With r²SCAN, we obtain for arsenic on the selenium site in AgScSe₂ in P-42₁m, No. 113 (1 in 16) a cell parameter a of 6.614 angstrom, a c of 4.006 angstrom, a ⟨dNN⟩ (dopant site, 5-fold coordination) of 2.659 angstrom and a relative change in volume per atom of -0.096 %.

Calculations on germanium on the aluminum site (site 2 of 2) in dialuminum tritelluride in Cc, No. 9 (1 in 24) with r²SCAN yield a cell parameter a of 7.324 angstrom, a b lattice parameter of 12.88 angstrom, a c of 7.287 angstrom, a ⟨dNN⟩ (dopant site, 4-fold coordination) of 2.768 angstrom and a relative change in volume per atom of 0.302 %.

Calculations on tellurium on the iodine site in La₂GeI₂ in R-3m, No. 166 (25% Te) with rev-vdW-DF2 yield a cell parameter a of 4.424 angstrom, a c of 32.42 angstrom, a ⟨dNN⟩ (dopant site, 3-fold coordination) of 3.134 angstrom and a relative change in volume per atom of -1.193 %.

With r²SCAN, we obtain for Ga₃InN₂As₂ in Cm, No. 8 a cell parameter a of 13.97 angstrom, a b lattice parameter of 3.619 angstrom, a c of 6.351 angstrom, a mass density of 5.822 g/cm³, a ⟨dNN⟩ of 2.153 angstrom and a conventional unit cell angle β of 116.9 degrees.